Computed values

Within DFT (PBEsol), Ta on Cu's site at the 1/2⟨110⟩ edge dislocation in Cu (Fm-3m) (Burgers vector 1/2⟨110⟩, line along ⟨112⟩, glide plane (111), one defect per 8.7 Å of line) is found to have a distance between Ta and its closest neighboring atom in the bulk of 2.58 Å and a Lowdin charge of Ta, bulk of -0.59 e.
Within r2SCAN meta-GGA, interstitial Ta at the 90° Shockley partial in Si (Fd-3m) (Burgers vector 1/6⟨112⟩, line along ⟨110⟩, glide plane (111), core structure: glide set, with the double-period reconstruction, one defect per 15.4 Å of line) is found to have a distance between Ta and its closest neighboring atom at the core, charge 0 of 2.51 Å, a Loewdin partial charge of the tantalum atom at the dislocation core, for overall defect charge 0 of 0.16 e, a m$_{Hirshfeld}$(Ta) at the dislocation core, q = 0 of 0.37 μB, a distance of the lowest-energy site from the dislocation core centre, charge state 0 of 1.8 Å and an excess Voronoi volume of its most stable site in the clean dislocation core, for charge state 0 of 3.1 %.
Tantalum replacing molybdenum at the pure edge (1/2)⟨111⟩ dislocation in molybdenum (Mo) (Im$\bar{3}$m, No. 229) (Burgers vector b = 1/2⟨111⟩, ξ = ⟨112⟩, glide on (110), linear defect density of 1 per 7.7 Å) was studied in DFT (PBEsol), where its distance between Ta and its closest neighboring atom in the bulk equals 2.73 Å and its Lowdin charge of Ta, bulk equals 0.03 e.
W-site Ta impurity at the screw dislocation (b = 1/2⟨111⟩) in wolfram (W) (Im$\bar{3}$m, No. 229) (b = 1/2⟨111⟩, line direction ⟨111⟩, defect spacing of 8.2 Å along the line) was studied in DFT (PBEsol), where its distance between Ta and its closest neighboring atom in the bulk equals 2.75 Å and its Lowdin charge of Ta, bulk equals 0.07 e.
Ta_Ir at the 60° 1/2⟨110⟩ dislocation in iridium (Ir) (Fm$\bar{3}$m, No. 225) (Burgers vector b = 1/2⟨110⟩, ξ = ⟨110⟩, glide on (111), linear defect density of 1 per 8.1 Å) was studied in DFT (PBEsol), where its distance between Ta and its closest neighboring atom in the bulk equals 2.68 Å and its Lowdin charge of Ta, bulk equals 0.09 e.
Substitutional Ta on the Ni sublattice at an anti-phase boundary on (110) in nickel monoaluminide (NiAl) (Pm$\bar{3}$m, No. 221) (fault vector 1/2[1$\bar{1}$1], slid laterally off the ideal configuration) was studied in r2SCAN meta-GGA, where its shortest interatomic distance from Ta at the site adjacent to the fault plane (closest site) equals 2.538 Å, its Bader charge of Ta far from the fault equals -1.64 e, its shortest interatomic distance to Ta at a site far from the fault equals 2.603 Å and its ΔV$_{rel}$ at a site remote from the fault plane equals 12.2 Å3.